trigonal Zn<sub>2</sub>CdS<sub>3</sub> (space group P3m1), P = 1.5 GPa / PET-OMat-S (machine-learned potential) / lowest optical phonon at the zone centre (negative if imaginary) 46.72 cm⁻¹
rhombohedral Ga<sub>2</sub>InSe<sub>2</sub> (space group R3m) / PET-OMat-S (machine-learned potential) / shear modulus (Hill average) 20.35 GPa / Young's modulus (Hill average) 52.24 GPa / Poisson's ratio (Hill average) 0.283 / longitudinal speed of sound in a polycrystal 3.441 km/s / transverse speed of sound in a polycrystal 1.891 km/s / elastic Debye temperature 217.4 K
Rb3TlCl4 (space group I4/mmm) / GGA-PBEsol / hole mass (harmonic mean over directions) 0.631 m_e / shear modulus (Hill average) 8.33 GPa / Young's modulus (Hill average) 21.68 GPa / elastic constant C11 42.01 GPa / elastic constant C12 6.18 GPa
orthorhombic Al<sub>3</sub>BP<sub>3</sub>As (space group Pmm2) / r2SCAN+D3(BJ)-ATM / volume 18.4 Å³/atom
orthorhombic Cs<sub>2</sub>Se (space group Fdd2) / PET-OMat-S (machine-learned potential) / volume 50.8 Å³/atom
hexagonal AuKI<sub>2</sub> (space group P6<sub>3</sub>/mmc) / HSE06 hybrid DFT / calculated smallest direct gap 4.103 eV
Au2Cu2Sn (space group I4mm) / r2SCAN meta-GGA / formation energy 0.03 eV/atom
BeZnSnPbBi4 (space group I-4) / vdW-DF2 / formation energy 0.12 eV/atom
rock-salt NbC (space group Fm-3m), +2.25% uniaxial strain along [111] / HSE06 hybrid DFT / lowest optical phonon at the zone centre (negative if imaginary) 530.3 cm⁻¹
CsAlSi (space group P-6m2) / WC / volume 31.7 Å³/atom
rhombohedral ordered Mg<sub>0.5</sub>Zn<sub>0.5</sub>Se (space group R-3m), -1% (0001) biaxial strain / HSE06 hybrid DFT / calculated smallest direct gap 1.611 eV
Na2TeSOF4 (space group Cm) / SevenNet-l3i5+D3(BJ) (machine-learned potential) (remark: without LO-TO splitting) / highest zone-center phonon frequency 847 cm-1
Sc2HfN2 (space group Immm) / r2SCAN meta-GGA / electron-phonon coupling constant λ 0.473 / electrons' mean free path at 300 K 4.782 nm
BaAu (space group P63/mmc) / vdW-DF3-opt2 / formation energy -0.61 eV/atom
rhombohedral ZnCuAgSr (space group R3m) / HSE06 hybrid DFT / calculated band gap 0.00 eV
tetragonal BiCdCs (space group P4/nmm), +1.8% shear deformation between [100] and [001] / r2SCAN+SOC / density of states within about 0.2 eV of the Fermi level 0.121 states/eV per atom
CsK3S2 (space group P-4m2) / r2SCAN meta-GGA / volume 37.0 Å³/atom
cubic Al<sub>2</sub>Sc<sub>6</sub>CN (space group Fm-3m) / r2SCAN+rVV10 / density of states within about 0.2 eV of the Fermi level 0.313 states/eV per atom
Ni2Al3 (space group P63/mmc), on the lattice of Ni2Si3 / MS2 / density of states within about 0.2 eV of the Fermi level 0.489 states/eV per atom
trigonal PtSSe (space group P3m1) / BEEF-vdW (remark: doubtful: it relaxed to a cell whose proportions differ from the given one's by over 8%) / calculated band gap 0.51 eV
orthorhombic SiSSe (space group Ima2) / optB86b-vdW (remark: doubtful: it relaxed to a cell whose proportions differ from the given one's by over 8%) / calculated band gap 1.98 eV
tetragonal RbIF (space group I4/mmm) / AM05 / formation energy -1.96 eV/atom
cubic Mn<sub>4</sub>TiSc (space group F-43m), -2% (111) biaxial strain / r2SCAN meta-GGA (remark: doubtful) / density of states within about 0.2 eV of the Fermi level 0.796 states/eV per atom / spin polarisation near the Fermi level 41.97 % / largest spin moment on one atom 2.725 μB / energy relative to the unstrained cell 1.734 meV/atom / mean in-plane stress, positive in tension -0.888 GPa
trigonal Ba<sub>2</sub>SeH<sub>2</sub> (space group P-3m1), P = 8 GPa / r2SCAN meta-GGA (remark: without LO-TO splitting) / highest zone-center phonon frequency 881 cm-1
monoclinic ordered Cd<sub>0.25</sub>Zn<sub>0.75</sub>Se<sub>0.5</sub>S<sub>0.25</sub>Te<sub>0.25</sub> (space group Cm) / HSE06 hybrid DFT / formation energy -0.74 eV/atom
LiMn2IO6 (space group R3) / PBEsol+SOC / net magnetic moment 0.20 μB/atom
trigonal Ga<sub>3</sub>Cu<sub>2</sub> (space group P-3m1), uniaxial [0001] strain of +0.75% / HSE06 hybrid DFT / calculated band gap 0.00 eV
orthorhombic BiAuLiCs (space group Ama2) / HSE06 hybrid DFT / calculated smallest direct gap 0.590 eV
Sc6BiSb2S3 (space group C2/m) / GGA-PBEsol / density of states within about 0.4 eV of the Fermi level 0.499 states/eV per atom / shear modulus (Hill average) 49.60 GPa / Young's modulus (Hill average) 124.9 GPa / highest zone-centre vibration of the computed cell 315.9 cm⁻¹ / energy of mixing from Sc2BiS and Sc2SbS in the R-3m structure 2.059 meV/atom / Poisson's ratio (Hill average) 0.259
CdZnSe2 (space group R3m), +2% biaxial strain in the (0001) plane / r2SCAN meta-GGA / lattice constant a 4.242 Å / lattice constant c 20.30 Å / density 5.287 g/cm³ / mean distance to the nearest neighbour 2.518 Å / shortest distance from Se to its first shell of neighbours 2.447 Å / longest distance from Se to its first shell of neighbours 2.653 Å
trigonal Ta<sub>2</sub>BaO<sub>6</sub> (space group P-31m) / N12-SX / calculated band gap 6.08 eV; vs measured: Ta2BaO6 (orthorhombic): band gap 4.1 eV
cubic AlRh<sub>2</sub>Cu (space group Fm-3m) / DFT-LDA / density of states within about 0.2 eV of the Fermi level 0.961 states/eV per atom / mean Fermi velocity 3.523 10⁵ m/s